non-crystalline InGaZnO4 formed by cooling at 270 kelvin per picosecond, O atom (bonded to 2 In and 2 Ga; 3.32 Å from the defect) at an O vacancy (charge 0; the missing O was bonded to 2 In and 1 Zn; nearest metals Zn at 1.7 Å, In at 1.8 Å, In at 2.3 Å, Ga at 3.2 Å and Ga at 3.2 Å); HSE06 on r2SCAN geometries (remark: such values missed their lab check; a learned potential made the glass); C_Q (e²qQ/h) of ¹⁷O: 3.53 MHz